| crystal | space group | system | method | result |
|---|---|---|---|---|
| Rh₆RuCoFe₈ | #221 | (210)-oriented surface | r2SCAN | surface energy γ 2.50 J/m^2 |
| Zn2AlO2(AsO4) | P21/m | - | r2SCAN+rVV10 | formation enthalpy -1.94 eV/atom |